DFT results

C17H22B10 (P-1), at 1.5 GPa / rVV10 (remark: doubtful) / conduction-band effective mass 3.50 mₑ
C$_{8}$H$_{10}$N$_{2}$O$_{6}$ (P1, triclinic) / MS-B86bl / conduction-band effective mass 6.18 mₑ
r-boron nitride (R3m, rhombohedral) / AK13 / conduction-band effective mass 0.65 mₑ
BaAg$_{2}$SiSe$_{4}$ (I$\bar{4}$2m, tetragonal) / M06-SX / conduction-band effective mass 0.18 mₑ
C$_{4}$H$_{9}$Cl$_{2}$F$_{3}$O$_{3}$PSeSb (P2$_{1}$/c, monoclinic) / optB88-vdW (remark: doubtful) / conduction-band effective mass 2.36 mₑ
Mg$_{3}$Pb$_{3}$Se$_{5}$Te (P3m1, trigonal), using the Mg$_{3}$Cd$_{3}$Se$_{5}$Te cell parameters / HSE06 / conduction-band effective mass 0.47 mₑ
GaB4As3PSb (P1) / BLYP+D3(BJ) (remark: doubtful) / conduction-band effective mass 0.32 mₑ
Cd$_{2}$Mg$_{6}$S$_{5}$Te$_{3}$ (P3m1, trigonal), biaxial ε$_{∥}$ = +1%, (0001) plane / r2SCAN+rVV10 / conduction-band effective mass 0.28 mₑ
InMnGaBr$_{6}$ (P312, trigonal) / MS2 / conduction-band effective mass 0.97 mₑ
Zn$_{7}$S$_{2}$Se$_{2}$Te$_{3}$ (R3m, rhombohedral) / r2SCAN / conduction-band effective mass 0.15 mₑ
C16H12Te2 (P21/c) / rVV10 (remark: doubtful: the cell isn't fully relaxed) / conduction-band effective mass 6.32 mₑ
silver gallium disulfide (AgGaS$_{2}$) (P3m1, trigonal), uniaxially strained by +3% along [11$\bar{2}$0] / LDA (remark: doubtful: the cells may differ in a second way, such as a distortion that only some of them made, so their differences needn't come from the stated change) / conduction-band effective mass 0.30 mₑ